DFT results

formula & symmetry & functional & K$_0$ [GPa] & expt. \\
\hline
RbN3 & Immm & r2SCAN+rVV10 & 19 & RbN3 (I4/mcm): bulk modulus 24 GPa \\
Li-Nb-Cd compound Li$_9$Nb$_3$Cd$_2$ & P4/mmm, No. 123 & PBEsol & 32 & - \\
Na$_5$Li$_4$Ta$_3$S$_{12}$ (sodium lithium tantalum sulfide) & I$\bar{4}$2m, No. 121 & r2SCAN & 27 & - \\
Nd3NbO7 & Cmc21 & r2SCAN & 126 & - \\
KOCN & Ima2, No. 46 & r2SCAN & 25 & - \\
filled skutterudite Fe$_{4}$CeP$_{12}$ & Im$\bar{3}$, No. 204 & r2SCAN & 169 & bulk modulus 162 GPa (filled skutterudite, high-pressure X-ray diffraction) \\
Si$_3$O$_4$NCl & Cm, No. 8 & r2SCAN & 98 & - \\
Nb$_6$SnSb (niobium tin antimonide) & Pm$\bar{3}$, No. 200 & r2SCAN & 176 & - \\
CaAl$_2$ThO$_6$ (calcium aluminum thorium oxide) & Pmc2$_1$, No. 26 & r2SCAN & 196 & - \\
beta-MgH$_2$ & Pa$\bar{3}$, No. 205 & r2SCAN & 59 & MgH2 (PbO2 type): bulk modulus 44 GPa \\
ZrNHCl$_2$ & Pnma, No. 62 & r2SCAN+rVV10 & 42 & - \\
Na-Pd-Tl-In compound Na$_2$Pd$_4$TlIn & P4/mmm, No. 123 & r2SCAN & 91 & - \\